Q: What does DFT-HSE06 give for the neutral point defect V_Sn in SnSc3O (#221) (35-atom cell, from the pure elements) (remark: doubtful: it includes the strain energy of another functional's geometry)?
A: The energy of formation is 2.82 eV.

Q: What does vdW-DF-cx give for the (10-10) face of In5NiY3 (#189) (12.8 Å film) (remark: doubtful: it includes the strain energy of another functional's geometry)?
A: The surface formation energy is 1.20 J m⁻².

Task: estimate the PET-OMat-S (machine-learned potential) result for Cu7Ag2 (#162).
Answer: bulk modulus 125 GPa

Task: estimate the DFT-PBEsol result for Hf4Zr2FeAs2 (Amm2).
Answer: cell volume per atom 18.4 Å³ per atom

Task: estimate the DFT-r2SCAN result for the point defect Be_Li in CdLiRbS2 (#119) (1 in 5).
Answer: calculated widest band gap in the vicinity of the Fermi level 2.482 eV and calculated electronic gap between occupied and empty levels 0.000 eV

Q: What does CHGNet 0.3.0 (machine-learned potential) give for the (001) face of Pd2MgAs (#63) (3.6 Å film)?
A: The surface formation energy is 0.81 J m⁻².

Q: What does DFT-r2SCAN give for a neutral Ge-on-Ir antisite (10-fold site) in TiIrGe (P-62c) (36-atom cell, from the pure elements)?
A: The energy of formation is 2.12 eV.

Q: What does DFT-HSE06 give for a neutral Si-on-Te antisite (next to 2 Cu and 2 Si) in Cu2SiTe3 (Cm) (30-atom cell)?
A: The density of electronic states g(E) within roughly 0.4 eV on either side of the Fermi level is 0.196 states/eV per atom.

Task: estimate the DFT-r2SCAN result for Sc4SbTeSe2 (#10).
Answer: bulk modulus 76 GPa

Q: What does r2SCAN+rVV10 give for AlMnSi (#107)?
A: The calculated widest band gap in the vicinity of the Fermi level is 0.867 eV and the calculated electronic gap between occupied and empty levels is 0.867 eV.

Q: What does r2SCAN+D3(BJ)-ATM give for Sn3Cu10Li2Y6Ge9 (#1) (close pair)?
A: The density of electronic states g(E) within roughly 0.4 eV on either side of the Fermi level is 0.303 states/eV per atom and the pair binding energy (negative = bound) is -0.077 eV.

Task: estimate the HSE12s result for the (110) surface of MgScAu2 (Fm-3m) (9.3 Å film) (remark: doubtful: it includes the strain energy of another functional's geometry).
Answer: surface formation energy 1.11 J m⁻²